First-principles data

formula & space group & case & method & lowest static optical phonon frequency at Γ (SCPH, ML potential, 300 K) [1/cm] \\
\hline
Ag$_{2}$Mg$_{7}$Cd$_{4}$I$_{18}$Br$_{6}$ & P312 & temperature: 300 & PET-OMAD, anharmonic (SCPH), static frequency at 300 K, on a structure that the potential relaxed and DFT didn't & 15 \\